Computed values

Formula & System & Theory & Remark & Result \\
\hline
GaF3(01-12) at its sixfold site & reaction Ga* + 3 F* + 2 Hacac(g) → Ga vacancy + GaF(acac)2(g) + 2 HF(g) at a top Ga atom (originally bonded to 6 F), 2.01 nm² cell & RPBE//r2SCAN+rVV10 & r2SCAN+rVV10 missed its lab check on which materials etch & ΔE$_{rxn}$ per atom removed (overall reaction) 1.61 eV \\
O vacancy near the interface of orthorhombic Hf$_{0.5}$Zr$_{0.5}$O$_{2}$(100) on amorphous Al$_{2}$O$_{3}$ & 1.3 Å into the amorphous Al2O3 from interface 1, total charge +1, reaction: H in the O vacancy → the vacancy + H on a nearby anion & HISS & one path at one site in one model; not checked against measurements & forward activation energy 2.44 eV; barrier height for the reverse reaction 0.12 eV; reaction energy 2.32 eV \\